HSE06 hybrid DFT gives Ga3Li3Pd2PtZr3 [Imm2] (remark: doubtful: it includes the strain energy of another functional's geometry) an energy of mixing from LiZrPtGa and LiZrPdGa in the F-43m structure of 0.572 meV/atom.